Within SCAN+rVV10, Br1 Cl3 Cs2 I2 Sn1 (space group Fmm2) (remark: doubtful: it includes the strain energy of another functional's geometry) is found to have an energy of mixing from Cs2SnBr4I2 and Cs2SnCl4I2 in the I4/mmm structure of 2.606 meV/atom.